zirconium boride (P6/mmm), fluorine interstitial (Fᵢ), most stable site, F next to 3 Zr and 8 B, F taken from HF with release of H2
functional: PBEsol on rescaled r2SCAN geometries
remark: not checked against measurements
dissolution energy neglecting zero-point vibrations: 5.70 eV
heat of solution with the ZPE correction calculated in r2SCAN: 5.68 eV

a shorted capacitor of polar (Pca21) Hf0.5Zr0.5O2 (001) between CoAl(110) electrodes, 8 cation planes thick, ordered alloy, CsCl-type CoAl strained to fit the film, abrupt single-domain model, polarization counted from cubic fluorite, polarized from bottom to top, with one O vacancy in the outermost layer at the bottom interface, one per 79 Å², neutral cell
functional: spin-polarized r2SCAN+rVV10 on geometries relaxed without spin
remark: not checked against measurements; the electrode is strained by up to 6.9%
VFE (uncorrected, relative to O₂ at 0 K): 4.13 eV

alpha-quartz germanium(IV) oxide (P3₁21), vacancy on the germanium sublattice next to the hydrogen interstitial (V_Ge–Hᵢ), charge 0, spin 1/2, about C1 symmetry, nucleus: Ge with 4 O at 1.73 to 1.78 Å, 1.78 Å from the atom with the most spin
functional: PBEsol on HSE06 geometries
⁷³Ge quadrupolar coupling constant: -9.88 MHz
∫(ρ↑ − ρ↓) dV over the atom's Voronoi cell: -0.007 electrons

amorphous mixed oxide of indium, gallium and zinc in the atomic proportions 2:1:2, O atom (bonded to 1 In, 1 Ga and 1 Zn; 3.03 Å from the defect) at interstitial H (charge +1; as a hydroxyl; nearest metals Ga at 2.4 Å, Zn at 2.4 Å, Ga at 2.9 Å, Zn at 3.0 Å and In at 3.3 Å)
functional: LAK on r2SCAN geometries
remark: such values missed their lab check; a learned potential made the glass
NQCC C_Q for ¹⁷O: -3.35 MHz